First-principles data

4H-SiC, silicon-site vacancy paired with a chlorine substitutional on carbon, 4H polytype, charge +2, spin 3/2, on the hexagonal site of Si and the quasi-cubic site of C, about Cs symmetry, nucleus: Si with 4 C at 1.85 to 1.89 Å, 1.85 Å from the atom with the most spin, mean of 2 alike by PBEsol on HSE06 geometries (remark: a state with opposed spins is lower; the ground state is unsure) => Voronoi atomic spin population ρ 0.015 electrons
Si, indium-vacancy complex, charge 0, spin 1/2, about C2h symmetry, nucleus: Si with 4 Si at 2.36 to 2.38 Å, 3.93 Å from the atom with the most spin, mean of 2 alike by DD-PBE0 on HSE06 geometries (remark: sensitive to the k-mesh) => Voronoi atomic spin population ρ 0.014 electrons
beta-Si3N4 (P63/m), interstitial Ti, charge +2, spin 1, about S6 symmetry, nucleus: Ti with 6 N at 2.39 Å, part of the defect and with the most spin by PBEsol on HSE06 geometries => Voronoi atomic spin population ρ 1.685 electrons
C (Fd-3m), vacancy of C next to a vacancy of C, charge 0, spin 1, about C2 symmetry, nucleus: C with 4 C at 1.54 to 1.56 Å, 4.4 Å from the atom with the most spin, mean of 2 alike by r²SCAN on HSE06 geometries (remark: the ground state is unsure; may be spin-contaminated) => Voronoi atomic spin population ρ -0.021 electrons
monoclinic HfO2 (P21/c), Co on Hf's site, charge 0, spin 5/2, about C1 symmetry, nucleus: Co with 6 O at 1.85 to 2.14 Å, part of the defect and with the most spin by r²SCAN on HSE06 geometries (remark: a lower, rearranged state exists) => Voronoi atomic spin population ρ 3.109 electrons
tetragonal rutile SnO2, titanium substitutional on tin, charge +1, spin 1/2, about C2v symmetry, nucleus: Sn with 6 O at 2.05 to 2.10 Å, 4.76 Å from the atom with the most spin by HSE06 hybrid DFT => Voronoi atomic spin population ρ 0.000 electrons
wurtzite ZnO (P63mc), Cu on Zn's site next to a vacancy of Zn, charge +1, spin 2, about C1 symmetry, nucleus: Cu with 4 O at 1.82 to 1.94 Å, part of the defect and with the most spin by PBEsol on HSE06 geometries (remark: the ground state is unsure; sensitive to the k-mesh) => Voronoi atomic spin population ρ 0.810 electrons
HfSiO4 (I4_1/amd, no. 141), hydrogen at an interstitial site paired with an oxygen-site vacancy, charge 0, spin 1/2, about Cs symmetry, nucleus: Si with 1 H at 1.47 Å and 3 O at 1.62 Å, 3.18 Å from the atom with the most spin by r²SCAN on HSE06 geometries (remark: this charge is never the stable one) => Voronoi atomic spin population ρ 0.060 electrons
α-quartz SiO2 (P3221), Al on Si's site next to Al on Si's site, charge -1, spin 1/2, about C1 symmetry, nucleus: Si with 4 O at 1.58 to 1.62 Å, 3.92 Å from the atom with the most spin by DD-PBE0 on HSE06 geometries => Voronoi atomic spin population ρ 0.000 electrons
zinc blende SiGe, hydrogen at an interstitial site, an ordered alloy, charge 0, spin 1/2, about C3v symmetry, nucleus: Si with 1 H at 1.58 Å and 4 Ge at 2.39 to 2.75 Å, 2.75 Å from the atom with the most spin by HSE06 hybrid DFT (remark: this charge is never the stable one; probably depends on the cell's size; sensitive to the k-mesh) => Voronoi atomic spin population ρ 0.037 electrons, net p-electron spin within the atom's projector augmented-wave sphere -0.008 electrons, atomic d spin population ρd (PAW sphere) 0.014 electrons
monoclinic ZrO2, magnesium substitutional on zirconium, charge -1, spin 1/2, about C1 symmetry, nucleus: O with 3 Zr at 2.05 to 2.20 Å, 2.71 Å from the atom with the most spin by r²SCAN on HSE06 geometries (remark: this charge is never the stable one) => Voronoi atomic spin population ρ 0.063 electrons
α-Al2O3 (R-3c), interstitial Cu, charge +3, spin 1, about S6 symmetry, nucleus: Cu with 6 O at 1.92 Å, part of the defect and with the most spin by HSE06 hybrid DFT => Voronoi atomic spin population ρ 1.001 electrons, PAW-sphere s spin population of the atom -0.011 electrons, net p-electron spin within the atom's projector augmented-wave sphere -0.019 electrons, atomic d spin population ρd (PAW sphere) 1.030 electrons
hexagonal La2O3 (P-3m1, no. 164), hydrogen at an interstitial site, charge 0, spin 1/2, about D3d symmetry, nucleus: La with 7 O at 2.35 to 2.75 Å, 4.81 Å from the atom with the most spin, mean of 6 alike by DD-PBE0 on HSE06 geometries (remark: this charge is never the stable one) => Voronoi atomic spin population ρ 0.004 electrons
GaAs, gallium–arsenic divacancy, charge +1, spin 1/2, about Cs symmetry, nucleus: Ga with 4 As at 2.41 to 2.51 Å, 4.6 Å from the atom with the most spin, mean of 2 alike by r²SCAN on HSE06 geometries (remark: sensitive to the k-mesh) => Voronoi atomic spin population ρ 0.000 electrons
HfZrO4 (Pc, no. 7), nitrogen at an interstitial site, polar orthorhombic phase, Hf and Zr in alternate (001) planes, charge +2, spin 1/2, about C1 symmetry, nucleus: Hf with 7 O at 1.97 to 2.27 Å and 1 N at 2.37 Å, 2.37 Å from the atom with the most spin by DD-PBE0 on HSE06 geometries => Voronoi atomic spin population ρ 0.015 electrons
InGaZnO4 (P2/m, no. 10), hydrogen at an interstitial site paired with a zinc-site vacancy, Ga and Zn ordered in rows, charge 0, spin 1/2, about C1 symmetry, nucleus: Ga with 4 O at 1.82 to 1.88 Å, 2.69 Å from the atom with the most spin by PBEsol on HSE06 geometries (remark: this charge is never the stable one) => Voronoi atomic spin population ρ -0.002 electrons